Simulation summary

Compound & Symmetry & Case & Functional & Remark & Result \\
\hline
AlAu$_2$Mg & P4/mmm & - & DFT-PBEsol & - & elastic stiffness coefficient c$_{13}$ 105.5 GPa; elastic stiffness coefficient c$_{33}$ 129.7 GPa; elastic stiffness coefficient c$_{44}$ 51.36 GPa; Poisson's ratio (Voigt–Reuss–Hill average) 0.375; polycrystalline longitudinal elastic wave velocity v$_l$ 3.745 km s⁻¹; transverse acoustic velocity v$_T$ in polycrystalline form 1.674 km s⁻¹ \\
Sn$_2$MoNb$_5$ & P-4m2 & - & PET-OMAD-S (machine-learned potential) & without LO-TO splitting & ω$_{max}$(Γ) 221 cm⁻¹ \\
ScInN2 & R-3m & - & DFT-PBEsol & - & static relative permittivity 42.6 \\
Mo$_4$NbZr & P-3m1 & - & DFT-PBEsol & without LO-TO splitting & ω$_{max}$(Γ) 271 cm⁻¹ \\
hexagonal diamond tin & P6$_3$/mmc & - & vdW-DF2 & - & average DOS within approximately ±0.2 eV of the Fermi level 0.115 states/eV per atom \\
BaMgAl3 & I-4m2 & +1% uniaxial strain along [100] & DFT-HSE06 & - & calculated bandgap energy 0.00 eV \\
ZnMg$_2$O$_3$ & I4/mmm & -2.4% [110] uniaxial strain & PBEsol+D3(BJ) & - & calculated minimum direct band gap 3.411 eV \\
ordered In$_{0.5}$Ga$_{0.5}$N & P3m1 & - & DFT-HSE06 & - & volume 13.4 Å³/atom \\